First-principles data

Formula & System & Method & Remark & E$_{ad}$ (negative values indicate attraction to the surface) [eV] \\
\hline
C$_2$H$_6$ adsorbed on hydroxylated α-cristobalite SiO$_2$(101) with 4.9 single Si–OH groups per nm² & molecular adsorbate, areal density 0.61 nm⁻² & RPBE-D3//r2SCAN+rVV10 & the same calculation in r2SCAN+rVV10 missed its lab check & -0.23 \\